Calculated properties

| formula | case | functional | remark | result |
|---|---|---|---|---|
| protonolysis reaction AlH(CH$_{3}$)$_{2}$(g) + HCOOH(g) → Al(HCOO)(CH$_{3}$)$_{2}$(g) + H$_{2}$(g) | - | ωB97M-V//ωB97X-D3(BJ) | - | molar reaction enthalpy Δ$_{r}$H at T = 298 K -200.1 kJ/mol; free enthalpy of reaction Δ$_{r}$G at 100 °C and 1 bar -175.9 kJ/mol; free enthalpy of reaction Δ$_{r}$G at 200 °C and 1 bar -170.1 kJ/mol; free enthalpy of reaction Δ$_{r}$G at 300 °C and 1 bar -164.6 kJ/mol; free enthalpy of reaction Δ$_{r}$G at 400 °C and 1 bar -159.4 kJ/mol |
| gas-phase protolytic ligand exchange between PtCl2(CO)2 and CH3CH(CH3)OH forming Pt(CH3CH(CH3)O)Cl(CO)2 and HCl | - | PW6B95-D3(BJ)//ωB97X-D3(BJ) | the same calculation in ωB97M-V missed its lab check on transition metals' reaction enthalpies | molar reaction enthalpy Δ$_{r}$H at T = 298 K 73.1 kJ/mol |
| gas-phase reaction AlH2(CH3CH(CH3)O) → AlH2 + CH3CH(CH3)O | - | ωB97M(2)//PBE0-D3(BJ) | not checked against measurements | enthalpy change for the reaction at 298 K 492.7 kJ/mol |
| gas-phase reaction RhCp(cod) + NH3 → Rh(NH2)(cod) + CpH | cod: 1,5-cyclooctadiene | CCSD(T)//PBE0-D3(BJ) | not checked against measurements | ΔH(298 K) of reaction 219.8 kJ/mol |
| gas-phase protolysis MoH2Cp2 + HI → MoHCp2I + H2 | - | PBE0-D3(BJ)//ωB97X-D3(BJ) | the same calculation in ωB97M-V missed its lab check on transition metals' reaction enthalpies | molar reaction enthalpy Δ$_{r}$H at T = 298 K -76.3 kJ/mol |
| gas-phase reaction Si(OMe)3(OEt) → Si(OH)(OMe)3 + C2H4 | - | r²SCAN-D4//PBE0-D3(BJ) | not checked against measurements | ΔH(298 K) of reaction 62.0 kJ/mol |
| gas-phase reaction Si2H6 → SiH(SiH3) + H2 | - | ωB97M-V//PBE0-D3(BJ) | - | ΔH(298 K) of reaction 231.3 kJ/mol; Gibbs free energy of reaction at 298 K and 1 bar 189 kJ/mol; Gibbs free energy of reaction at 500 K and 1 bar 160 kJ/mol; Gibbs free energy of reaction at 700 K and 1 bar 131 kJ/mol |
| gas-phase reaction AlCpCl2 → AlCl2 + Cp | - | CCSD(T)//PBE0-D3(BJ) | not checked against measurements | enthalpy change for the reaction at 298 K 334.7 kJ/mol |
| the gas-phase silylation TaI5 + Si2H6 → Ta(SiH3)I4 + SiH3I | - | ωB97M-V//ωB97X-D3(BJ) | not checked against measurements | molar reaction enthalpy Δ$_{r}$H at T = 298 K 12.9 kJ/mol; free enthalpy of reaction Δ$_{r}$G at 100 °C and 1 bar 6.9 kJ/mol; free enthalpy of reaction Δ$_{r}$G at 200 °C and 1 bar 5.2 kJ/mol; free enthalpy of reaction Δ$_{r}$G at 300 °C and 1 bar 3.5 kJ/mol; free enthalpy of reaction Δ$_{r}$G at 400 °C and 1 bar 1.9 kJ/mol |
| gas-phase abstraction Pt(MeCp)(CH3)3 + CH3 → Pt(cyclo[C(CH2)CHCHCHCH])(CH3)3 + CH4 | - | ωB97M-V//ωB97X-D3(BJ) | this method missed its lab check on transition metals' reaction enthalpies | molar reaction enthalpy Δ$_{r}$H at T = 298 K -51.7 kJ/mol; free enthalpy of reaction Δ$_{r}$G at 100 °C and 1 bar -47.2 kJ/mol; free enthalpy of reaction Δ$_{r}$G at 200 °C and 1 bar -46.4 kJ/mol; free enthalpy of reaction Δ$_{r}$G at 300 °C and 1 bar -45.6 kJ/mol; free enthalpy of reaction Δ$_{r}$G at 400 °C and 1 bar -44.9 kJ/mol |
| gas-phase reaction AsH2(OiPr) → AsH + iPrOH | - | ωB97M(2)//PBE0-D3(BJ) | not checked against measurements | ΔH(298 K) of reaction 139.1 kJ/mol |
| gas-phase ligand exchange Rh(CH2CHCHCH2)Cp + AlCl3 → Rh(CH2CHCHCH2)Cl + AlCpCl2 | - | r²SCAN-D4//ωB97X-D3(BJ) | not checked against measurements | molar reaction enthalpy Δ$_{r}$H at T = 298 K 141.4 kJ/mol |
| gas-phase reaction MoO2HBr → MoO2 + HBr | - | PBE0-D3(BJ) | not checked against measurements | ΔH(298 K) of reaction 307.9 kJ/mol; reaction entropy at 298 K and 1 bar 148 J/(mol K) |
| the gas-phase reaction Al(N(CH3)2)2Br → Al(N(CH3)2)2 + Br | - | rev-vdW-DF2//PBE0-D3(BJ) | not checked against measurements | enthalpy change for the reaction at 298 K 417.4 kJ/mol |
| gas-phase reaction Rh(Me-amd)3 + H2 → RhH(Me-amd)2 + HMe-amd | Me-amd: N,N'-dimethylacetamidinato | ωB97M-V//PBE0-D3(BJ) | not checked against measurements | ΔH(298 K) of reaction 31.6 kJ/mol; Gibbs free energy of reaction at 298 K and 1 bar 12 kJ/mol; Gibbs free energy of reaction at 500 K and 1 bar -3 kJ/mol; Gibbs free energy of reaction at 700 K and 1 bar -18 kJ/mol |
| protonolysis reaction MoO$_{2}$Br$_{2}$(g) + HI(g) → MoO$_{2}$BrI(g) + HBr(g) | - | PW6B95-D3(BJ)//ωB97X-D3(BJ) | the same calculation in ωB97M-V missed its lab check on transition metals' reaction enthalpies | molar reaction enthalpy Δ$_{r}$H at T = 298 K 2.4 kJ/mol |
| gas-phase reaction SiF(CH3)3 → C2H6 + SiFCH3 | - | CCSD(T)//PBE0-D3(BJ) | not checked against measurements | enthalpy change for the reaction at 298 K 250.6 kJ/mol |
| the gas-phase reaction Al(CH3)BrCl → AlCl + CH3Br | - | PBE0-D3(BJ) | not checked against measurements | enthalpy change for the reaction at 298 K 284.8 kJ/mol; reaction entropy at 298 K and 1 bar 121 J/(mol K) |
| gas-phase oxidative addition Ir(EtCp) + SiH2Cl2 → IrH(SiHCl2)(EtCp) | - | r²SCAN-D4//ωB97X-D3(BJ) | the same calculation in ωB97M-V missed its lab check on transition metals' reaction enthalpies; strong spin-orbit coupling is left out | molar reaction enthalpy Δ$_{r}$H at T = 298 K -360.6 kJ/mol |
| the gas-phase reaction HfCp2Cl2 → HfCpCl2 + Cp | - | optB88-vdW//PBE0-D3(BJ) | not checked against measurements | enthalpy change for the reaction at 298 K 362.1 kJ/mol |
| protonolysis reaction HfF$_{4}$(g) + HCOOH(g) → Hf(HCOO)F$_{3}$(g) + HF(g) | - | r²SCAN-D4//ωB97X-D3(BJ) | the same calculation in ωB97M-V missed its lab check on transition metals' reaction enthalpies | molar reaction enthalpy Δ$_{r}$H at T = 298 K 13.5 kJ/mol |
| gas-phase reaction TiCp(OMe)3 + H2 → TiH(OMe)3 + CpH | - | CCSD(T)//PBE0-D3(BJ) | not checked against measurements | ΔH(298 K) of reaction 142.8 kJ/mol |
| gas-phase reaction ZrCp(NMe2)3 + H2O → ZrCp(NMe2)2(OH) + HNMe2 | - | r²SCAN-D4//PBE0-D3(BJ) | not checked against measurements | ΔH(298 K) of reaction -62.2 kJ/mol |
| PtF6 + AlCl3 → PtClF5 + AlCl2F (gas-phase ligand exchange) | - | r²SCAN-D4//ωB97X-D3(BJ) | not checked against measurements; strong spin-orbit coupling is left out | molar reaction enthalpy Δ$_{r}$H at T = 298 K -95.6 kJ/mol |